Calculated properties

[r2SCAN] ilmenite-type NaNbO3 (space group R-3), +2% biaxial strain in the (0001) plane: strain component in the direction normal to (0001) = -1.191 %
[PBEsol] Ba6ZrSe5O3 (space group Fmm2): lowest zone-centre optic mode frequency (negative when imaginary) = -73.30 cm^-1, relative permittivity εr (electronic contribution, averaged over directions) = 5.379, zero-frequency electronic refractive index (directional average) = 2.319
[r2SCAN] LaCoP (space group I4₁md), +1.6% biaxial strain parallel to (001): lowest zone-centre optic mode frequency (negative when imaginary) = 75.22 cm^-1
[PBEsol] WTa₂Pt (space group P4/mmm): θD^el = 282.7 K
[BLYP+D3(BJ)] BeCd3S4 (space group P-43m): calculated direct gap Eg,dir = 1.770 eV
[SevenNet-l3i5 (machine-learned potential)] CaTa₂O₆ (space group P4/mmm): C44 = 50.30 GPa, Poisson's ratio from the Hill-averaged bulk and shear moduli = 0.306, aggregate compressional wave velocity VP = 6.843 km s⁻¹, polycrystalline shear wave velocity = 3.616 km s⁻¹, θD^el = 502.0 K
[SCAN+rVV10] Mg₂TiGeO₆ (space group C2/m): volume per atom = 9 Å3/atom
[HSE06] Ba₄CuZn (space group P4/mmm): C33 = 28.63 GPa, C44 = 7.53 GPa, Poisson's ratio from the Hill-averaged bulk and shear moduli = 0.222, aggregate compressional wave velocity VP = 2.514 km s⁻¹, polycrystalline shear wave velocity = 1.502 km s⁻¹, θD^el = 140.9 K
[HSE06] SrScPO (space group Pmc21): volume per atom = 24 Å3/atom
[PBEsol] Zn₃Al (space group Cmmm): electrical resistivity at 300 K = 5 μΩ-cm
[r2SCAN] Ga₂Sc₂BN₅ (space group Imm2): volume per atom = 11 Å3/atom
[vdW-DF2] Sc₂S (space group P4/nmm), +1.5% biaxial strain parallel to (100): density of states N(E) averaged over approximately EF ± 0.2 eV = 0.858 states/eV per atom, ΔE vs. the undeformed cell = 3.200 meV/atom, direction-averaged in-plane stress σip (positive for tension) = 1.443 GPa